TiScRbBr6 (C2/c, monoclinic) was studied in r2SCAN+U+rVV10, where its spontaneous magnetization equals 0.075 T.

Y3Ca2S6 (C2/m, monoclinic) was studied in r²SCAN, where its modulus of rigidity equals 41.3 GPa, its Young modulus equals 101 GPa, its lateral contraction ratio ν equals 0.23, its ρ_calc equals 3.40 g/cc, its bulk modulus (K) equals 61.1 GPa and its universal anisotropy index (5G_V/GR + KV/KR − 6) equals 0.40.

Within r²SCAN, potassium magnesium chloride (Pnma, orthorhombic) is found to have an EFG Vzz (K) of 0.72 ×10²¹ V/m², a potassium electric field gradient (EFG) asymmetry parameter of 0.74, a magnitude of the K quadrupole coupling constant of 1.04 MHz, a highest K NQR frequency of 0.568 MHz, an EFG Vzz (Mg) of 0.038 ×10²¹ V/m² and a magnesium electric field gradient (EFG) asymmetry parameter of 0.50.

Within r²SCAN, Ir2Y2Si (C2/c, monoclinic) is found to have a worst-axis ρ0λ of 28.5 ×10⁻¹⁶ Ω m².